glassy InGaZnO4, In atom (neighbours O at 2.12, 2.15, 2.17, 2.17 and 2.31 Å; nearest metal Zn at 3.09 Å; 4.99 Å from the defect) at an O vacancy (charge +1; the missing O was bonded to 2 In and 1 Ga; nearest metals Ga at 1.9 Å, In at 2.1 Å, In at 3.0 Å, Ga at 3.7 Å and Ga at 3.7 Å) by r2SCAN (remark: a learned potential made the glass; it may ionize in a larger cell; this form is never the stable one in HSE06) => net s spin on the atom (in its PAW sphere) 0.007 electrons, net p spin on the atom (in its PAW sphere) 0.001 electrons, net d spin on the atom (in its PAW sphere) 0.001 electrons